First-principles data

crystal & space group & case & experimental value & method & remark & result \\
\hline
SnMoSe4 & Cm & sheet, 4 layers & - & mBEEF & - & density of states within about 0.2 eV of the Fermi energy 0.404 states/eV per atom \\
monoclinic Al2 Ga2 N1 P3 & #8 & (010)-oriented surface, 7.3 Å film & - & HSE06 & - & calculated minimum vertical band gap 2.460 eV \\
Sc4HfN5 & Immm & (010) surface, 4.5 Å film & - & r²SCAN+SOC & - & density of states within about 0.2 eV of the Fermi energy 0.339 states/eV per atom \\
trigonal Br6 Pb1 Rb1 Tl1 & #149 & (11$\bar{2}$0)-oriented surface, 11.3 Å film & - & mBEEF & doubtful: it includes the strain energy of another functional's geometry & surface energy γ 0.11 J/m^2 \\
orthorhombic Nb2 Pd5 Ru1 & #55 & neutral palladium vacancy defect (site 2 of 3), 32-atom cell, from the pure elements & - & HSE06 & doubtful: it includes the strain energy of another functional's geometry & ΔE$_f$ 2.37 eV \\
cubic B1 C4 Cu1 N4 & #215 & copper-site tantalum, 1 in 4 & - & LDA & doubtful: it includes the strain energy of another functional's geometry & substitution energy E$_{sub}$ 0.91 eV \\
cubic Po1 Ra1 & #225 & (110)-oriented surface, 12.9 Å film & - & r2SCAN & - & IP 3.81 eV \\
monoclinic Ca1 P1 S3 & #14 & phosphorus-site carbon, 1 in 8 & - & r2SCAN & - & calculated largest gap near E$_F$ 2.781 eV; calculated occupied-unoccupied gap 0.710 eV \\
trigonal C2 In2 V1 Zr3 & #156 & (11$\bar{2}$0)-oriented surface, 4.9 Å film & - & r2SCAN & - & density of states within about 0.2 eV of the Fermi energy 0.690 states/eV per atom \\
monoclinic ordered PbS$_{0.25}$Te$_{0.75}$ & #12 & (100)-oriented surface, 14.5 Å film & - & PET-OMat-S (machine-learned potential) & - & surface energy γ 0.32 J/m^2 \\
cubic La4 Po3 Te1 & #221 & - & - & LAK & doubtful: it includes the strain energy of another functional's geometry & formation energy per atom -1.39 eV atom⁻¹ \\
tetragonal As2 Cr2 Sr1 & #139 & neutral strontium vacancy defect, 25-atom cell, from the pure elements & - & r2SCAN & not the ground state & ΔE$_f$ 2.44 eV \\
wurtzite-stannite ZnAg$_{2}$GeS$_{4}$ & - & - & ZnAg2GeS4 (phase not stated): band gap 2.5 eV (powder) & TASK & - & calculated largest gap near E$_F$ 1.909 eV; calculated occupied-unoccupied gap 1.909 eV \\
Au5Cu6Zn & Immm & (001) surface, 11.8 Å film & - & vdW-DF2 & doubtful: it includes the strain energy of another functional's geometry & surface energy γ 0.60 J/m^2 \\
tetragonal Ge1 Pt9 Ti2 & #123 & neutral oxygen interstitial defect, 24-atom cell & - & HSE06 & - & density of states within about 0.4 eV of the Fermi energy 0.392 states/eV per atom \\
orthorhombic Cu2 Ge1 Mn1 & #63 & - & - & r2SCAN & doubtful & density of states within about 0.4 eV of the Fermi energy 0.385 states/eV per atom \\
cubic Ag1 Ca1 Ga1 Mg1 & #216 & (110)-oriented surface, 7.3 Å film & - & HSE06 & - & workfunction 3.53 eV \\
Hf3Au5 & P4/mmm & (110) surface, 4.9 Å film & - & r²SCAN+rVV10 & - & density of states within about 0.2 eV of the Fermi energy 0.654 states/eV per atom \\
orthorhombic ordered Cd$_{0.75}$Hg$_{0.25}$Se$_{0.5}$Te$_{0.5}$ & #35 & tellurium-site sulfur, 1 in 8 & - & r2SCAN & - & substitution energy E$_{sub}$ -0.38 eV \\
rhombohedral Cu4 Ga1 P10 & #160 & neutral copper vacancy defect (4-fold site), 30-atom cell & - & r2SCAN & - & mean outward displacement of first-shell atoms from the defect site -0.105 Å; maximum atomic displacement in the host lattice 0.106 Å \\
monoclinic ordered Hf$_{0.75}$Zr$_{0.25}$S$_{1.25}$Te$_{0.75}$ & #6 & - & - & r²SCAN+D3(BJ) & - & unit cell dimension a 6.484 Å; lattice parameter b 3.754 Å; unit-cell edge length c 12.67 Å \\
monoclinic Cd2 Hg1 Mg3 S6 & #8 & neutral magnesium vacancy defect (site 2 of 3), 36-atom cell & - & r2SCAN & - & mean outward displacement of first-shell atoms from the defect site -0.005 Å; maximum atomic displacement in the host lattice 0.159 Å \\
cubic Hf1 Ir6 Ta1 & #225 & - & - & AM05 & - & calculated band-gap energy 0.00 eV \\
Ba8Sr6Ir & R-3 & (0001) surface, 14.1 Å film & - & r2SCAN & - & surface energy γ 0.30 J/m^2 \\